Computed values

Q: What does r2SCAN with a full core hole give for an O atom (neighbours Zn at 1.99 Å (which has 4 O), In at 2.15 Å (4 O), In at 2.18 Å (5 O), In at 2.34 Å (6 O); 1.94 Å from the defect) at an O vacancy (charge +2; the missing O was bonded to 2 In and 2 Zn; nearest metals Zn at 2.0 Å, In at 2.2 Å, In at 2.5 Å, Zn at 2.6 Å and Ga at 3.1 Å) in amorphous InGaZnO4 (remark: such values missed their lab check; a learned potential made the glass; includes a lasting rearrangement of the glass)?
A: The shift of the onset of the O K-edge absorption (relative to the same atom without the defect) is -0.12 eV and the shift of the centroid of the O K-edge absorption (relative to the same atom without the defect) is -0.15 eV.